First-principles data

Formula  Space group  Method  ρ [g cm⁻³]  Energy above the convex hull of competing phases [meV/atom]  Cohesive energy [eV/atom]
Rb2Ti2O5  P-43m  r²SCAN  3.07  129  5.56